{"compound": "AgYLa4", "space_group": "P4/mmm", "method": "r2SCAN", "La–Ag nearest-neighbor distance [Å]": 3.30, "La–Y nearest-neighbor distance [Å]": 3.73}
{"compound": "Ti4MnSe8", "space_group": "R-3m", "method": "r2SCAN", "Ti–Se nearest-neighbor distance [Å]": 2.56, "Mn–Se nearest-neighbor distance [Å]": 2.66}
{"compound": "Mg5CaSb4", "space_group": "P-3m1", "method": "r2SCAN+rVV10", "Mg–Sb nearest-neighbor distance [Å]": 2.82, "Ca–Sb nearest-neighbor distance [Å]": 3.24}
{"compound": "CuAgSe", "space_group": "Cm", "method": "r2SCAN+rVV10", "Cu–Se nearest-neighbor distance [Å]": 2.29, "Ag–Se nearest-neighbor distance [Å]": 2.63, "Ag–Cu nearest-neighbor distance [Å]": 2.71}
{"compound": "GaBeLiCl4", "space_group": "P2_1/m", "method": "r2SCAN+rVV10", "Be–Cl nearest-neighbor distance [Å]": 2.01, "Li–Cl nearest-neighbor distance [Å]": 2.45, "Ga–Cl nearest-neighbor distance [Å]": 2.81}
{"compound": "In8Sr3", "space_group": "Immm", "method": "r2SCAN", "smallest indium–indium separation d_min [Å]": 2.78, "Sr–In nearest-neighbor distance [Å]": 3.64}
{"compound": "TlVSbCl6", "space_group": "P312", "method": "r2SCAN+U+rVV10", "V–Cl nearest-neighbor distance [Å]": 2.50, "Sb–Cl nearest-neighbor distance [Å]": 2.66, "Tl–Cl nearest-neighbor distance [Å]": 3.15}
{"compound": "NbTl2Cl6", "space_group": "I4/mmm", "method": "r2SCAN+rVV10", "Nb–Cl nearest-neighbor distance [Å]": 2.37, "Tl–Cl nearest-neighbor distance [Å]": 3.43}
{"compound": "Au2AgPdBa6", "space_group": "R3", "method": "r2SCAN", "Ba–Pd nearest-neighbor distance [Å]": 3.20, "Ba–Au nearest-neighbor distance [Å]": 3.30, "Ba–Ag nearest-neighbor distance [Å]": 3.40}
{"compound": "BaLiRb2Cl5", "space_group": "Cmc2_1", "method": "r2SCAN+rVV10", "Li–Cl nearest-neighbor distance [Å]": 2.39, "Ba–Cl nearest-neighbor distance [Å]": 3.06, "Rb–Cl nearest-neighbor distance [Å]": 3.21}
{"compound": "α-ReO2", "method": "r2SCAN", "Re–O nearest-neighbor distance [Å]": 1.98}
{"compound": "Ru6Ag4O19", "space_group": "I23", "method": "r2SCAN", "Ru–O nearest-neighbor distance [Å]": 1.89, "Ag–O nearest-neighbor distance [Å]": 2.18}
{"compound": "CoCaRbBr5", "space_group": "C2/c", "method": "r2SCAN+U+rVV10", "Co–Br nearest-neighbor distance [Å]": 2.42, "Ca–Br nearest-neighbor distance [Å]": 2.76, "Rb–Br nearest-neighbor distance [Å]": 3.30}
{"compound": "LaMgZnAl", "space_group": "F-43m", "method": "r2SCAN", "La–Al nearest-neighbor distance [Å]": 3.09, "La–Zn nearest-neighbor distance [Å]": 3.09, "Mg–Zn nearest-neighbor distance [Å]": 3.09}
{"compound": "AlGa2Mg", "space_group": "Pnma", "method": "r2SCAN", "smallest gallium–gallium separation d_min [Å]": 2.56, "Ga–Al nearest-neighbor distance [Å]": 2.60, "Mg–Ga nearest-neighbor distance [Å]": 2.87}
{"compound": "Al5Zn3Ca2", "space_group": "P-4m2", "method": "r2SCAN", "Zn–Al nearest-neighbor distance [Å]": 2.50, "smallest zinc–zinc separation d_min [Å]": 2.58, "smallest aluminum–aluminum separation d_min [Å]": 2.67, "Ca–Zn nearest-neighbor distance [Å]": 3.16}
{"compound": "Nb2SrF11", "space_group": "Ibam", "method": "r2SCAN", "Nb–F nearest-neighbor distance [Å]": 1.94, "Sr–F nearest-neighbor distance [Å]": 2.47}
{"compound": "Sr3Zn2O4Cl2", "space_group": "I4/mmm", "method": "r2SCAN", "Zn–O nearest-neighbor distance [Å]": 2.03, "Sr–O nearest-neighbor distance [Å]": 2.58, "Zn–Cl nearest-neighbor distance [Å]": 2.71}
{"compound": "Ca4Sn2N", "space_group": "I41/amd", "method": "r2SCAN", "Ca–N nearest-neighbor distance [Å]": 2.37, "smallest tin–tin separation d_min [Å]": 3.34}
{"compound": "MoO3", "space_group": "Pc", "method": "r2SCAN+rVV10", "Mo–O nearest-neighbor distance [Å]": 1.69}
{"compound": "Ni2SrGe2", "space_group": "I4/mmm", "method": "r2SCAN", "Ni–Ge nearest-neighbor distance [Å]": 2.35, "Sr–Ge nearest-neighbor distance [Å]": 3.29}
{"compound": "Pd2Ni13", "space_group": "P-1", "method": "r2SCAN", "smallest nickel–nickel separation d_min [Å]": 2.32, "Ni–Pd nearest-neighbor distance [Å]": 2.45}
{"compound": "Ag2Tl2GeTe4", "space_group": "Fmm2", "method": "r2SCAN+rVV10", "Ge–Te nearest-neighbor distance [Å]": 2.61, "Ag–Te nearest-neighbor distance [Å]": 2.75, "Tl–Ag nearest-neighbor distance [Å]": 3.44}
{"compound": "CsTlAgCl3", "space_group": "P21/m", "method": "r2SCAN+rVV10", "Ag–Cl nearest-neighbor distance [Å]": 2.50, "Tl–Cl nearest-neighbor distance [Å]": 2.97, "Cs–Cl nearest-neighbor distance [Å]": 3.41}